Simulation summary

| crystal | space group | theory | energy of formation [eV/atom] |
|---|---|---|---|
| NbEuPrSrO6 | P-1 | r2SCAN+rVV10 | -3.32 |
| In9Ag17 | Cm | r2SCAN | -0.05 |
| ZnPSeS2 | C2/m | r2SCAN | -0.47 |
| RuTi8La7Sb8O48 | P312 | r2SCANh | -2.72 |
| Ti2NaSbO6 | P4mm | r2SCAN | -2.62 |
| TcSr3O6 | P21/c | r2SCAN | -2.58 |
| Co5Fe3P6O24 | P-1 | r2SCAN+U | -2.08 |
| TaHf2C3 | P-3m1 | r2SCAN | -0.99 |
| CoZn23Cd8Te32 | P-42m | PBEsol | -0.36 |
| Mg7Ag16CaGe8O32 | I-4 | r2SCAN | -1.49 |
| Al2Cu4Ce | Pnma | r2SCAN | -0.33 |
| TiSmGe | I4/mmm | r2SCAN | -0.79 |
| CuCoMnGe2 | Pmma | r2SCAN | -0.09 |
| Zr6FeAl2 | P-62m | r2SCAN | -0.27 |
| Ag2BaGeS4 | I222 | r2SCAN | -0.93 |
| VTeSe | P3m1 | r2SCAN+rVV10 | -0.65 |